Crystal, Method, Remark, "kex,down per path (T = 25 °C) [s⁻¹]", "kex,down per path (T = 100 °C) [s⁻¹]", "kex,down per path (T = 250 °C) [s⁻¹]", "kex,down per path (T = 400 °C) [s⁻¹]"
"Cu/Cu(111), single adatom at a B-type step with alternating Cu and Si edge atoms", transition-state theory on PBEsol with r²SCAN+rVV10's prefactor, "the same calculation in r2SCAN+rVV10 missed its lab check on barriers; the added element's arrangement is assumed; the prefactor is assumed, and may be tenfold off", 1.5e+09, 6.4e+09, 3.4e+10, 8.7e+10